First-principles data

1. monoclinic ZrO2 in P21/c, C on O's site next to Ti on Zr's site, charge +1, spin 1/2, on the O site with 3 Zr at a mean 2.09 Å, about C1 symmetry, nucleus: Ti with 1 C at 1.97 Å and 6 O at 1.98 to 2.28 Å, part of the defect, 1.97 Å from the atom with the most spin: DD-PBE0 on HSE06 geometries (remark: not checked against measurements; this charge is never the stable one; the sign means little, as η is near 1) CQ(⁴⁷Ti) 31.7 MHz
2. rutile titanium dioxide, Mo_Ti, charge +1, spin 1/2, about Cs symmetry, nucleus: Ti with 6 O at 1.91 to 2.02 Å, 2.99 Å from the atom with the most spin, mean of 2 alike: PBEsol on HSE06 geometries (remark: not checked against measurements; its structure isn't quite that of the measured centre) CQ(⁴⁷Ti) -14.6 MHz
3. beta-Si3N4 in P63/m, C on Si's site next to Ti on Si's site, charge -3, spin 1/2, about C1 symmetry, nucleus: Ti with 4 N at 1.91 to 2.07 Å, part of the defect and with the most spin: HSE06 (remark: not checked against measurements; the sign means little, as η is near 1) CQ(⁴⁷Ti) 30.5 MHz, η_EFG 0.91
4. MgO in Fm-3m, N on O's site next to Ti on Mg's site, charge 0, spin 1/2, about C4v symmetry, nucleus: Ti with 1 N at 1.89 Å and 5 O at 2.13 to 2.20 Å, part of the defect and with the most spin: PBEsol on HSE06 geometries (remark: not checked against measurements) CQ(⁴⁷Ti) -0.55 MHz